monoclinic hafnium oxide, interstitial hydrogen next to a substitutional scandium impurity at the hafnium site, charge -1, spin 1/2, about C1 symmetry, nucleus: Hf with 7 O at 2.04 to 2.24 Å, 3.38 Å from the atom with the most spin
functional: r2SCAN on HSE06 geometries
remark: hardly checked against measurements for such a metal; this charge is never the stable one; the orbital term is left out, and may be large; the isotropic part lacks core polarization
A_iso(¹⁷⁷Hf): 20.4 MHz
¹⁷⁷Hf anisotropic hyperfine parameter b (A∥ = a + 2b): -0.96 MHz

(101) face of alpha-cristobalite SiO2 carrying 4.9 hydroxyls per square nanometre as single silanols, O atom (in C2H3Cl2HfO2; bonded to C and Hf; one of 2 alike) of the adsorbed product of the step O-HfCl3* + AcOH → O-HfCl2(OAc)* + HCl (earlier: HfCl4 binds at O-H and loses Cl as HCl), surface coverage 0.61 nm⁻²
functional: PBEsol ΔSCF on r2SCAN+rVV10 geometries
remark: not checked against measurements; the product may have lower forms
O 1s binding energy shift relative to O bonded to C in gas-phase AcOH: -0.06 eV

gas-phase silylation Ru(CH2CHCH2)2(COD) + SiH4 → Ru(CH2CHCH2)(SiH3)(COD) + CH3CHCH2, cod: 1,5-cyclooctadiene
functional: transition-state theory with Eckart tunneling on ωB97M-V//ωB97X-D3(BJ)
remark: not checked against measurements; part of the path wasn't followed, so the barrier may be higher
log10 k at 100 °C (high-pressure limit, k in cm³ molecule⁻¹ s⁻¹): -23.3
log10 k at 200 °C (high-pressure limit, k in cm³ molecule⁻¹ s⁻¹): -21.1
log10 k at 300 °C (high-pressure limit, k in cm³ molecule⁻¹ s⁻¹): -19.6
log10 k at 400 °C (high-pressure limit, k in cm³ molecule⁻¹ s⁻¹): -18.6

CdS (cadmium sulfide) [F-43m], cleavage on the (110) plane, interlayer spacing 2.08 Å at the cut, mixed Cd/S termination on both faces
functional: r²SCAN
remark: not checked against measurements
ideal work of separation to form two surfaces relaxed with (1×1) periodicity: 0.935 J/m²
unrelaxed work of separation (both surfaces combined): 1.451 J/m²
ideal cleavage strength (rigid separation): 9.86 GPa
separation δ at maximum traction: 0.56 angstrom
rigid W_sep per broken bond: 1.11 eV

the reaction CH3NCH* + O* → CH3NC* + OH* on Ni(111)
functional: RPBE//rev-vdW-DF2
remark: not checked against measurements
energy change of the surface reaction, each species adsorbed on its own: -0.23 eV

amorphous InGaZnO_x (In/Ga/Zn molar ratio 4/1/1), O atom (bonded to 3 In at 2.03 to 2.11 Å), defect-free, melt-quenched sample 7
functional: HSE06 on r2SCAN geometries
remark: such values missed their lab check; a learned potential made the glass
nuclear quadrupole coupling constant C_Q of ¹⁷O: 5.00 MHz

uncovered (110) face of molybdenum, band of the bend of CH bonded to two C and two Mo (mixed with the bend of CH bonded to two C and Mo; the 2nd highest in wavenumber of 5 such; 2 modes per cell) at the reacting site after the step C5H5* → C5H4* + H* (earlier: Cp is adsorbed alone), supercell cross-section 1.1 nm²
functional: GGA-PBEsol
remark: not checked against measurements; the product may have lower forms
IR intensity per cell from the dynamic dipole normal to the surface: 0.9 km/mol

amorphous In-Ga-O (In:Ga = 3:1) containing one interstitial O2 molecule, at a void-edge site hosting molecular O2 (S = 1) at q = 0, neither O coordinated to a metal
functional: HISS
remark: a learned potential made the glass; not checked against measurements, and a related check on crystals missed; one site in one model
transition level (0/2-) below Ec: 0.77 eV
acceptor level (0/-) below Ec: 0.93 eV
double acceptor level (-/2-) below Ec: 0.60 eV

NiAl (nickel monoaluminide) [Pm-3m], kink in the step along [1-11] on the (110) surface, non-reconstructed vicinal (10 7 -2), kinks 11.6 Å apart, terraces 8.5 Å wide, Al-poor kink (ΔN_Al = −0.5 vs. crystal plus terraces), Ni site with CN = 11 (cutoff 2.98 Å)
functional: GGA-PBEsol
outward relaxation perpendicular to the vicinal surface relative to the bulk-terminated position: -0.04 angstrom
average relative bond-length change Δd/d_bulk: -0.5 %
centre of gravity of the occupied d states referenced to the Fermi energy: -1.93 eV

interstitial Cu near the interface of amorphous Al2O3 on amorphous InGa3Zn2O8, 1.0 Å into the amorphous InGa3Zn2O8 from interface 2, bonded to 4 O at charge +3, bonded to 2 O at charge +1
functional: r²SCAN
remark: one site in one model; includes a wider rearrangement of the stack; the defect moves or rebonds away from this site; not converged with the cell's size
effective correlation energy U_eff at charge state +2: 1.56 eV

theta-alumina, oxygen-site vacancy next to a substitutional gallium impurity at the aluminum site, charge -1, spin 1/2, on the Al site with 4 O at a mean 1.77 Å and the O site with 3 Al at a mean 1.79 Å, about C1 symmetry, nucleus: O with 4 Al at 1.79 to 2.03 Å, 2.03 Å from the atom with the most spin
functional: HSE06
¹⁷O principal hyperfine coupling constant (smallest in magnitude): -58.1 MHz
¹⁷O A-tensor eigenvalue of intermediate magnitude: -58.3 MHz
¹⁷O principal hyperfine coupling constant (largest in magnitude): -74.8 MHz
core-polarisation term of the isotropic ¹⁷O HFCC: 3.35 MHz

N2(ads) on Rh(111) with an initial acetylacetonate coverage of 1.9 per nm², 1.57 nm² cell, acac: acetylacetonate
functional: rev-vdW-DF2
net Bader charge of the adsorbate: -0.19 e
ΔΦ_ads: 0.06 eV
highest harmonic vibrational frequency of the adsorbate: 2146 cm-1

adsorbate-free β-Ga2O3(010), reaction GaCl3* + PEt3(g) → GaCl3(PEt3)* at a top Ga atom (originally bonded to 3 O), 1.37 nm^2 surface supercell
functional: r2SCAN+rVV10
remark: not checked against measurements; a state may be metastable; the surface is metastable, as it has a lower form
energy change on ligand uptake: -1.25 eV

MgZnO2 (Pmc21) with Ta on 6.25% of the Mg sites (1.3×10²¹ cm⁻³), ordered alloy, periodic array of neutral dopants, at the undoped r2SCAN lattice, site symmetry 1, no spin-orbit coupling
functional: r²SCAN
remark: the same calculation in HSE06 missed its lab check; another form is close in energy, and other methods may prefer it
optical bandgap increase with EF raised rigidly in the undoped host bands to give the same electron count: 1.109 eV
rigid-band conductivity effective mass of the pure host at the same free-electron density: 0.506 m_0
unscreened ħω_p (undoped host, rigid bands, same electron concentration): 1.90 eV

cubic calcium fluoride, interstitial hydrogen next to a substitutional yttrium impurity at the calcium site, charge 0, C4v symmetry, local vibrational mode: the 2nd highest of 3, 2-fold degenerate
functional: r²SCAN
change in harmonic wavenumber upon deuteration at the defect's H site: -278.7 cm-1
harmonic H/D frequency ratio with the defect's H replaced by D: 1.379

rutile GeO2, clean (110) surface, ordered monolayer of the sulfonic acid C8H18O3S (R-SO3H → RSO3* + H*, R = octyl, H* on a surface anion), Γ = 2.8 molecules nm⁻², 1/cell
functional: rev-vdW-DF2
remark: this kind of calculation missed its lab check; sensitive to the slab's thickness; such tilts were far too large
chain tilt with respect to the substrate normal: 58 deg

pristine RuAl(110), ordered monolayer of the thiol C12H26S (R-SH → RS* + ½ H2, R = dodecyl), Γ = 3.99 molecules nm⁻², 1/cell
functional: rev-vdW-DF2
remark: not checked against measurements; r2SCAN+rVV10's magnetism here may be an artefact
reaction energy per molecule relative to the uncoated surface and gas-phase molecules (negative = favorable): -3.14 eV
reaction energy per unit area relative to the uncoated surface and gas-phase molecules (negative = favorable): -12.5 eV/nm²
work function of the surface without the monolayer: 4.97 eV

the reaction CH3OH* → CH3* + OH* on Ir(211) precovered with 1.8 CH2CHCH2 per nm², 1.09 nm² cell
functional: harmonic transition-state theory on rev-vdW-DF2
remark: this method missed its lab check on clean surfaces' barriers
log10 of the forward rate coefficient in s⁻¹ at 200 °C: -1.8
log10 of the forward rate coefficient in s⁻¹ at 300 °C: 0.8
log10 of the forward rate coefficient in s⁻¹ at 400 °C: 2.6
base-10 logarithm of the per-site reverse rate constant in s⁻¹ at 300 °C and unit coverages: -9.3
log₁₀ of the reaction probability per gas-surface collision at 300 °C, without blocking by the layer: -9.5

Co2Si (dicobalt silicide) [Pnma], antisite disorder, Bragg–Williams order parameter 0.74, with 1 for perfect order and 0 for complete disorder, initialized ferromagnetically
functional: GGA-PBEsol
remark: any ferromagnetism of this host is weak, and may not be real
mean absolute local magnetic moment: 0.39 Bohr magnetons
max. abs. site magnetic moment: 1.79 Bohr magnetons

4-atom Pd nanocluster on a single-layer 1T-PtSe2 nanosheet, lowest-energy structure found, unreacted with the surface
functional: rev-vdW-DF2
remark: the same calculation in r2SCAN+rVV10 missed its lab check; rests on an intact structure that is metastable against reacting with the surface
reaction energy for cluster(N) → cluster(N−1) + isolated adatom, all adsorbed: 0.45 eV
E_2 + E_2 − EN (adsorbed clusters, N the total number of atoms): 0.72 eV

SiC (silicon carbide) [P63mc], interstitial O at the C core of the basal 90° Shockley partial, 4H polytype, Burgers vector 1/3⟨1-100⟩, line along ⟨11-20⟩, glide plane (0001), core structure: glide set, with the double-period reconstruction, one defect per 12.3 Å of line
functional: HSE06 on r2SCAN geometries
remark: not checked against measurements
lowest-formation-energy charge state in the dislocation core, EF at midgap: 1 e
thermodynamically stable defect charge state in bulk, midgap Fermi level: 0.00 e
ε(+2/+1) − E_VBM,bulk at the core: 0.84 eV
ε(+1/-2) − E_VBM,bulk at the core: 2.72 eV
(0/-2) transition level above the bulk valence band maximum for the defect in bulk material: 2.50 eV

cubic lanthanum oxide, substitutional lead impurity at the lanthanum site, Wyckoff 8a site, 6-fold coordinated by O, mean neighbour distance 2.45 Å
functional: r²SCAN
Bader charge on Pb for defect charge state q = +1: 2.04 e
Bader charge on Pb for defect charge state q = -1: 1.30 e
Bader charge on Pb for defect charge state q = -2: 0.77 e
Bader charge on Pb for defect charge state q = -3: 0.20 e

O2* on m-ZrO2(001) fluorinated with 7.5 bridging F per nm², undissociated, 0.93 molecules/nm²
functional: r2SCAN+rVV10
shortest bond from adsorbate O to surface Zr: 2.69 angstrom
maximum adsorption-induced O–O bond length change: -0.001 angstrom

interstitial H near the interface of pseudomorphic Ge on Si(001), 7.3 Å deep in the Ge from interface 1, bonds to 2 Ge at charge +1 vs. 1 Ge at charge -1
functional: HISS
remark: one site in one model; the same calculation in HSE06 missed its lab check
Fermi energy relative to the Ge VBM at which charge states +1 and -1 are equally stable: 0.22 eV

Ta2N [P-31m], Mg migration by the vacancy mechanism, on Ta's site, paired with a vacancy of Ta
functional: optB86b-vdW on r2SCAN geometries
remark: not checked against measurements
solute–vacancy binding energy (positive = attractive): 0.03 eV

atomic Cl adsorbate on the Si termination of CoSi2(111) after preadsorption of PF3 to a surface density of 1.8 per nm², cell cross-section 1.12 nm^2
functional: rev-vdW-DF2
remark: this method missed its lab check on clean surfaces
Ead (negative = bound): -3.17 eV
change in adsorption energy relative to the clean surface (positive = weaker binding): 0.05 eV

amorphous In-Ga-Zn oxide (In:Ga:Zn = 3:1:1), O atom (bonded to 3 Ga at 1.85 to 1.99 Å), defect-free, quenched sample 7
functional: r²SCAN
remark: such values missed their lab check; a learned potential made the glass
nuclear quadrupole coupling constant C_Q of ¹⁷O: 5.05 MHz
quadrupolar asymmetry: 0.17

β-silicon nitride, substitutional gadolinium impurity at the silicon site, best-case growth conditions for incorporation, μ_Gd = -3.13 eV and μ_Si = -1.6 eV with the elemental standard states as zero
functional: r2SCAN with HSE06 band edges
remark: not converged with the cell's size; the guest's 4f shell is frozen; not checked against measurements
defect formation energy ΔHD,q (q = -2, EF = EV): 12.59 eV

reaction Ru(chd)(CO)3* → Ru(CO)3* + chd* on Ru(0001) precovered with 3.8 CO per nm², 1.59 nm² cell, chd: 1,3-cyclohexadiene
functional: optB88-vdW//rev-vdW-DF2
remark: the same calculation in rev-vdW-DF2 missed its lab check on clean surfaces' barriers; only an estimate, as no saddle converged; the clean surface's value is doubtful
transition-state destabilization relative to the clean surface, both energies referenced to the gas (positive = less stable): 0.06 eV

bare TiN(100), C atom (in C4H10N; bonded to 2 H, N and C; one of 2 alike) of the adsorbed product of the step SiH2(NEt2)2 → SiH2(NEt2)* + NEt2*, coverage 0.86 per nm²
functional: r2SCAN ΔSCF on r2SCAN+rVV10 geometries
remark: not checked against measurements; the program warned about the relaxation's electronic state; the product may have lower forms
initial-state part of the C 1s shift (relative to C bonded to 2 H, N and C in gaseous SiH2(NEt2)2, after adding the adsorbate-free surface's work function): -0.08 eV

OsAl [Pm-3m], free-standing 1.05 nm thick (100) film, 7 atomic layers, both faces Al-terminated
functional: RPBE on rescaled r2SCAN geometries
density of states at the Fermi level: 0.599 states/(eV atom)

amorphous oxide of Ga and Zn in the atomic ratio 1:5, O atom (bonded to 2 Ga and 1 Zn; 1.56 Å from the defect) at an O vacancy (charge +2; the missing O was bonded to 1 Ga and 3 Zn; nearest metals Zn at 2.0 Å, Zn at 2.4 Å, Zn at 2.6 Å, Ga at 2.6 Å and Zn at 3.0 Å)
functional: LAK on r2SCAN geometries
remark: such values missed their lab check; a learned potential made the glass
nuclear quadrupole coupling constant C_Q of ¹⁷O: 4.48 MHz